Formula  Case  Theory  Remark  Site-averaged oxygen K-edge X-ray absorption centroid shift (15 sites, each referenced to the same atom without the defect) [eV]  Defect-induced shift of the O K-edge XAS centroid for the same atom (lowest of 15 sites) [eV]  Maximum signed shift among 15 sites of the O K-edge NEXAFS centroid from that of the same atom in the defect-free cell [eV]  1σ(ΔE_centroid) for O K-edge absorption over 15 sites [eV]
InGaZnO4 in a low-density amorphous state at 4.75 g/cm³  O atom (of those within 4 Å) whose 1s level changes most at an O vacancy (charge +2)  LAK with a full core hole on r2SCAN geometries  such values missed their lab check; a learned potential made the glass; some sites include a lasting rearrangement of the glass  -0.10  -0.38  0.24  0.18